Calculated properties

LC-ωPBE-D3(BJ)/SMD//B3LYP-D4 gives the Ge–O scission reaction between HF and a water-solvated germanium silicate cluster (GeF₃-OSi(OH)₃) (microsolvated by 3 extra waters, 1 mol/L etchant, associative route) (remark: this method missed its lab check) a Gibbs free energy change from the separated reactants to the product complex at 25 °C of -44.2 kJ/mol.